First-principles data

LiAg₂PSe₄ [I4̄], at the lattice parameters of LiAg₂SbSe₄ by GW (G0W0@r²SCAN) => calculated energy gap 1.84 eV
YFeGa [P4/nmm], under biaxial strain of -1% in the (110) plane by DFT (PBEsol) => calculated energy gap 0.00 eV
h-BN [P63/mmc], -1.2% uniaxial strain along [1-100] by r²SCAN+rVV10 => calculated energy gap 4.14 eV [experimental value: unstrained BN (hexagonal, P63/mmc): band gap = 6.4 eV (approximate)]
Co₄PdCu [P6̄], uniaxial strain ∥ [112̄0]: +0.8% by DFT (PBEsol) => calculated energy gap 0.00 eV
1T-PtSe₂ [P3̄m1], +2.25% biaxial strain in (0001), no Poisson relaxation by DFT-LDA (remark: doubtful: it relaxed to a cell whose proportions differ from the given one's by over 8%) => calculated energy gap 0.00 eV [experimental value: PtSe2 (1T, P-3m1): band gap = 0.62 eV (film, bilayer, scanning tunneling spectroscopy)]
ScO₂ [C2/m] by HSE06 hybrid DFT => calculated energy gap 5.23 eV
cotunnite HfO₂ by BEEF-vdW => calculated energy gap 3.53 eV [experimental value: HfO2 (phase not stated): band gap = 5.8 eV (approximate)]
KLiCdO₂ [C2/m] by HSE06 hybrid DFT => calculated energy gap 2.63 eV